SnPb4Si3 (space group Amm2) by MACE-MPA-0 (machine-learned potential) (remark: doubtful: the cell and its end members may not have kept one structure) => alloy formation enthalpy from the Amm2 parent compounds Sn5Si3 and Pb5Si3 15.13 meV atom⁻¹
Sn2Pb3Si3 (tin lead silicide) (space group Amm2, no. 38) by MACE-MPA-0 (machine-learned potential) (remark: doubtful: the cell and its end members may not have kept one structure) => alloy formation enthalpy from the Amm2 parent compounds Sn5Si3 and Pb5Si3 33.29 meV atom⁻¹